We ran MACE-MPA-0 (machine-learned potential) on LiZrPdIn intermetallic (space group No. 215) and found that its E_f is -0.46 eV per atom.
When Ag2AlInS2SeTe (space group No. 1) is calculated with r2SCAN-L (remark: doubtful: it includes the strain energy of another functional's geometry), the E_f is -0.59 eV per atom.
When tin tungsten selenide (SnW3Se8) (space group No. 44) is calculated with WC (remark: doubtful: it includes the strain energy of another functional's geometry), the E_f is -0.29 eV per atom.
We ran DFT-LDA on potassium rubidium copper bromide (KRb5Cu2Br4) (space group No. 12) (remark: doubtful: it includes the strain energy of another functional's geometry) and found that its E_f is -1.09 eV per atom.
When AgNi8CuSn2 (space group P3m1) is calculated with mBEEF (remark: doubtful: it includes the strain energy of another functional's geometry), the E_f is 0.04 eV per atom.
When ScPtCo2 (space group P4/mmm) is calculated with DFT (PBEsol) (remark: doubtful: it relaxed to a cell whose proportions differ from the given one's by over 8%), the E_f is -0.43 eV per atom.
We ran r2SCAN meta-GGA on CsHP (space group No. 12) and found that its E_f is -0.42 eV per atom.
We ran SevenNet-0 (machine-learned potential) on F2OSb2Sr2Ti2 (space group No. 139) and found that its E_f is -2.25 eV per atom.
We ran DFT-LDA on Al2Ir2MnNiZr2 (space group No. 115) (remark: doubtful: it includes the strain energy of another functional's geometry) and found that its E_f is -0.72 eV per atom.
When aluminum gallium oxide (AlGaO3) (space group No. 15) is calculated with SCAN (remark: doubtful: it includes the strain energy of another functional's geometry), the E_f is -2.76 eV per atom.
When YAuOTe (space group Cmme) is calculated with r2SCAN meta-GGA, the E_f is -2.02 eV per atom.
We ran rMS-RPBEl on titanium tungsten molybdenum sulfide (Ti2WMoS8) (space group No. 25) (remark: doubtful: it includes the strain energy of another functional's geometry) and found that its E_f is -0.88 eV per atom.
We ran TM on Ti2MoSn intermetallic (space group No. 131) (remark: doubtful: it includes the strain energy of another functional's geometry) and found that its E_f is -0.30 eV per atom.
We ran r2SCAN meta-GGA on MoAg4 intermetallic (space group No. 87) and found that its E_f is 0.48 eV per atom.
We ran HSE06 hybrid DFT on Hf4Fe3Ir (space group P4/mmm) (remark: doubtful) and found that its E_f is -0.30 eV per atom.
We ran r2SCAN+D3(BJ) on Cd2SO4 (space group P2/c) and found that its E_f is -1.34 eV per atom.
We ran DFT (PBEsol) on In5N2P2Sb (space group No. 119) and found that its E_f is 0.08 eV per atom.
When BIn3P2Sb2 (space group No. 8) is calculated with r2SCAN meta-GGA, the E_f is 0.04 eV per atom.
When NbVRu3Sn2 intermetallic (space group No. 160) is calculated with PET-OMAD-S (machine-learned potential), the E_f is -0.24 eV per atom.
We ran DFT (PBEsol) on Cu2Ag (space group P63/mmc) and found that its E_f is 0.18 eV per atom.
When O2Si (alpha quartz, P3121) is measured, the formation enthalpy is -910.94 kJ/mol, or -3.1471 eV/atom. We ran HSE06 hybrid DFT on pyrite-type O2Si (space group No. 205) (remark: doubtful: it includes the strain energy of another functional's geometry) and found that its E_f is -2.40 eV per atom.
When titanium molybdenum platinum silicide (TiMoPtSi3) (space group No. 38) is calculated with PET-OMat-S (machine-learned potential), the E_f is -0.42 eV per atom.
We ran DFT (PBEsol) on ZrMoW (space group Imma) and found that its E_f is -0.13 eV per atom.
When Ti7Si4 (space group R-3m) is calculated with DFT (PBEsol), the E_f is -0.62 eV per atom.
We ran MACE-MPA-0 (machine-learned potential) on SiP2O7 (space group P63/m) and found that its E_f is -2.48 eV per atom.
We ran r2SCAN meta-GGA on BaPt3Cu2 intermetallic (space group No. 191) and found that its E_f is -0.57 eV per atom.
We ran DFT (PBEsol) on CaCu6Ge2 (space group P4/mmm) and found that its E_f is -0.19 eV per atom.
We ran PET-OMat-S (machine-learned potential) on NaVS2 (space group R3m) (remark: not the ground state) and found that its E_f is -1.01 eV per atom.
When S2Se2TiZr (space group No. 164) is calculated with SCAN+rVV10, the E_f is -1.49 eV per atom.
When Al3SSe2 (space group No. 71) is calculated with PET-MAD-S 1.6 (machine-learned potential), the E_f is -0.55 eV per atom.
When V2Rh intermetallic (space group No. 139) is calculated with DFT (PBEsol), the E_f is -0.24 eV per atom.
When Au2ZnGa3 (space group Pn-3m) is calculated with MACE-MPA-0 (machine-learned potential), the E_f is -0.23 eV per atom.